Calculated properties

- gas-phase ion-pair formation e⁻ + GeEtCl → GeEt⁺ + Cl⁻ + e⁻: r2SCAN-D4//ωB97X-D3(BJ) (remark: not checked against measurements) Eth (thermochemical, 0 K) 7.52 eV
- gas-phase dissociative electron attachment e⁻ + WO(NMe2)2 → WO(NMe2)⁻ + NMe2: B2GP-PLYP-D3(BJ)//ωB97X-D3(BJ) (remark: not checked against measurements; a ground state's spin is unsure) Eth (thermochemical, 0 K) 3.32 eV
- gas-phase ion-pair dissociation e⁻ + SiBrI → SiBr⁺ + I⁻ + e⁻: PBE0-D3(BJ)//ωB97X-D3(BJ) (remark: not checked against measurements) Eth (thermochemical, 0 K) 7.37 eV
- gas-phase dissociative ionization e⁻ + HfCp2Cl2 → HfCp2Cl + Cl⁺ + 2 e⁻: ωB97M-V//ωB97X-D3(BJ) (remark: not checked against measurements) Eth (thermochemical, 0 K) 17.65 eV
- gas-phase dissociative electron attachment e⁻ + GeMe3(NHtBu) → GeMe3⁻ + NHtBu: PBE0-D3(BJ)//ωB97X-D3(BJ) (remark: not checked against measurements) Eth (thermochemical, 0 K) 2.27 eV
- gas-phase dissociative ionization e⁻ + WO(NMe2) → WO⁺ + NMe2 + 2 e⁻: r2SCAN-D4//ωB97X-D3(BJ) (remark: not checked against measurements) Eth (thermochemical, 0 K) 11.45 eV
- gas-phase ion-pair formation e⁻ + Ir(iPr-amd)(CO)2 → Ir(CO)2⁻ + iPr-amd⁺ (rearranged) + e⁻, iPr-amd: N,N'-diisopropylacetamidinato: PBE0-D3(BJ)//ωB97X-D3(BJ) (remark: not checked against measurements) Eth (thermochemical, 0 K) 8.04 eV
- gas-phase ion-pair formation e⁻ + tBuSH → StBu⁺ (rearranged) + H⁻ + e⁻, parent molecule: tert-butanethiol: B2GP-PLYP-D3(BJ)//ωB97X-D3(BJ) (remark: not checked against measurements) Eth (thermochemical, 0 K) 9.46 eV
- gas-phase dissociative electron attachment e⁻ + pyrazine → C4H3N2⁻ (SMILES [c]1cnccn1) + H: B2GP-PLYP-D3(BJ)//ωB97X-D3(BJ) (remark: not checked against measurements) Eth (thermochemical, 0 K) 3.37 eV
- the gas-phase ion-pair formation e⁻ + Si(iBu)Cl2 → Si(iBu)Cl⁺ + Cl⁻ + e⁻: r2SCAN-D4//ωB97X-D3(BJ) (remark: not checked against measurements) Eth (thermochemical, 0 K) 7.91 eV
- gas-phase dissociative electron attachment e⁻ + MoCpCl(CO) → MoCpCl⁻ + CO: r2SCAN-D4//ωB97X-D3(BJ) (remark: not checked against measurements) Eth (thermochemical, 0 K) 1.01 eV
- the gas-phase dissociative electron attachment e⁻ + IrCp(NCMe) → IrCp⁻ + MeCN, NCMe: acetonitrile: B2GP-PLYP-D3(BJ)//ωB97X-D3(BJ) (remark: not checked against measurements) Eth (thermochemical, 0 K) 0.77 eV
- gas-phase ion-pair formation e⁻ + SnMe2(OMe)2 → SnMe2(OMe)⁺ + OCH3⁻ + e⁻: ωB97M-V//ωB97X-D3(BJ) (remark: not checked against measurements) Eth (thermochemical, 0 K) 8.48 eV
- gas-phase ion-pair dissociation e⁻ + TeBr2 → TeBr⁺ + Br⁻ + e⁻: CCSD(T)//ωB97X-D3(BJ) (remark: not checked against measurements) Eth (thermochemical, 0 K) 7.41 eV
- gas-phase dissociative ionization e⁻ + IrCp(CO)(N2) → IrCp(CO)⁺ + N2 + 2 e⁻: PBE0-D3(BJ)//ωB97X-D3(BJ) (remark: not checked against measurements) Eth (thermochemical, 0 K) 8.44 eV
- gas-phase ion-pair formation e⁻ + BMe2(O2CH) → BMe2⁺ + O2CH⁻ + e⁻: PBE0-D3(BJ)//ωB97X-D3(BJ) (remark: not checked against measurements) Eth (thermochemical, 0 K) 8.21 eV